Simulation summary

Task: estimate the DFT (r2SCAN) result for NiNpSn (Pnma).
Answer: number of electrons in occupied 5s states per Sn atom 1.3, normalized first moment of the occupied Sn 5s projected density of states about EF -7.77 eV, number of electrons in occupied 5p states per Sn atom 2.8 and normalized first moment of the occupied Sn 5p projected density of states about EF -2.69 eV

Task: estimate the r2SCAN+rVV10 result for C7H2BrCl2N (P21/c).
Answer: heat of formation 0.1 eV atom⁻¹

Task: estimate the DFT (r2SCAN) result for Co3MnTa2 (R-3m).
Answer: ratio of absorption cross-section to particle volume for a small sphere suspended in water at wavelengths of 400 to 700 nm 11 μm²/μm³ and ratio of absorption cross-section to particle volume for a small sphere suspended in water at wavelengths of 700 to 1350 nm 3.0 μm²/μm³

Q: What does DFT (r2SCAN) give for Au3Ba5Ca (P2/m)?
A: The mean Bader charge on barium atoms is 0.97 e, the mean Bader charge on calcium atoms is 1.05 e and the mean Bader charge on gold atoms is -1.96 e.

Task: estimate the DFT (r2SCAN) result for Al3SrZn (Cmcm).
Answer: closest Zn–Al contact distance 2.57 Å and closest Sr–Al contact distance 3.28 Å

Task: estimate the DFT (r2SCAN) result for Al4Ni2Sc5 (Pbam).
Answer: CIE L* 78, CIELAB red-green coordinate a* -1, b* value 2 and C* (CIELAB color) 2

Task: estimate the DFT (r2SCAN) result for BaCuCmS3 (Cmcm).
Answer: energy separation to the next valence band of the same spin 0.01 eV

Task: estimate the DFT (r2SCAN) result for AlGa2Mg6 (C2/m).
Answer: elastic constant C44 27.6 GPa, elastic constant C55 24.6 GPa, elastic constant C66 27.5 GPa, elastic constant C15 -0.2 GPa, elastic constant C25 -2.8 GPa and elastic constant C35 -3.5 GPa

Q: What does r2SCAN shifted to the HSE06 gap give for KO8RuV2 (C2/m)?
A: The computed optical absorption onset relative to Eg is 0.08 eV, the direct absorption edge (α = 10 μm⁻¹) is 2.78 eV, the coefficient of direct absorption for 589 nm light is 0.00 per μm and the ideal solar cell efficiency for a 0.5 μm thick absorber with direct absorption only is 16.6 %.

Task: estimate the DFT (r2SCAN) result for N3Sr3Tc (R-3).
Answer: interband contribution to ε2 at 0.5 eV 26, interband contribution to ε2 at 0.75 eV 8.6, interband contribution to ε2 at 1 eV 5.5, interband contribution to ε2 at 1.25 eV 14, interband contribution to ε2 at 1.5 eV 5.6 and interband contribution to ε2 at 2 eV 4.6

Task: estimate the DFT (r2SCAN) result for GdAlCO (R-3m).
Answer: heat of formation -1.7 eV atom⁻¹

Q: What does r2SCAN+U give for CrO4ScZn (Imma)?
A: The DOS effective mass md* of the conduction band is 2.5 m₀, the effective density of states in the conduction band at 300 K is 9.8e+19 cm^-3, the energy difference from the first conduction band to the next with the same spin is 0.00 eV, the hole effective mass is 3.3 m₀, the valence-band density-of-states effective mass is 3.6 m₀ and the valence band effective density of states Nv at 300 K is 1.7e+20 cm^-3.